Calculated properties

[r²SCAN with spin–orbit coupling] magnesium zinc sulfide MgZnS2 (Pmn2_1): valence-band spin-orbit splitting Δ_SO = 0.064 eV, valence-band spin splitting Δ_v = 0.00 meV, α (VB spin splitting) = 0.05 eV Å, conduction-electron spin splitting = 0.00 meV
[r²SCAN with spin–orbit coupling] AlCuSeTe (Cc): valence-band spin-orbit splitting Δ_SO = 0.28 eV, valence-band spin splitting Δ_v = 2 meV, α (VB spin splitting) = 0.20 eV Å, conduction-electron spin splitting = 1 meV, SOC-induced spin-splitting parameter α (conduction band) = 0.23 eV Å
[r²SCAN with spin–orbit coupling] strontium zinc arsenide SrZn2As2 (P-3m1): valence-band spin-orbit splitting Δ_SO = 0.29 eV, valence-band spin splitting Δ_v = 0.00 meV, α (VB spin splitting) = 0.00 eV Å, conduction-electron spin splitting = 0.00 meV, SOC-induced spin-splitting parameter α (conduction band) = 0.00 eV Å
[r²SCAN with spin–orbit coupling] 4H-ZnS (P63mc): valence-band spin-orbit splitting Δ_SO = 0.055 eV, valence-band spin splitting Δ_v = 0.00 meV, conduction-electron spin splitting = 0.00 meV
[r²SCAN with spin–orbit coupling] C3K4N6Sr (Im-3m): valence-band spin-orbit splitting Δ_SO = 0.012 eV, valence-band spin splitting Δ_v = 0.00 meV, α (VB spin splitting) = 0.00 eV Å, conduction-electron spin splitting = 0.00 meV, SOC-induced spin-splitting parameter α (conduction band) = 0.00 eV Å
[r²SCAN with spin–orbit coupling] defect stannite zinc gallium selenide: valence-band spin-orbit splitting Δ_SO = 0.38 eV, valence-band spin splitting Δ_v = 0.00 meV, conduction-electron spin splitting = 0.00 meV, SOC-induced spin-splitting parameter α (conduction band) = 0.09 eV Å
[r²SCAN with spin–orbit coupling] Cd2STe (I-42d): valence-band spin-orbit splitting Δ_SO = 0.48 eV, valence-band spin splitting Δ_v = 0.00 meV, α (VB spin splitting) = 0.05 eV Å, conduction-electron spin splitting = 0.00 meV
[r²SCAN with spin–orbit coupling] ZrNiPb (F-43m): valence-band spin-orbit splitting Δ_SO = 0.088 eV, valence-band spin splitting Δ_v = 0.00 meV, conduction-electron spin splitting = 29 meV, SOC-induced spin-splitting parameter α (conduction band) = 0.52 eV Å